Formula & Case & Theory & Remark & Average energy of the lowest majority-spin Mo d-like level in the conduction band referenced to the VBM [eV] & E$_{min}$(Mo d, majority spin, CB) − E$_{VBM}$ [eV] & top of the lowest majority-spin Mo d level in the conduction band above the valence band edge [eV] & Occupied fraction of the lowest Mo d-derived majority-spin level inside the conduction band [%] & Mo contribution to the lowest Mo d level in the conduction band, majority-spin channel [%] \\
\hline
MgZnO2 (Pmc21) with Mo on 3.12% of the Zn sites (6.6×10²⁰ cm⁻³) & ordered alloy, periodic array of neutral dopants, at the undoped r2SCAN lattice, site symmetry 1, no spin-orbit coupling & LAK on r2SCAN geometries & not checked against measurements; another form is close in energy, and other methods may prefer it & 3.95 & 3.90 & 4.00 & 0.0 & 65 \\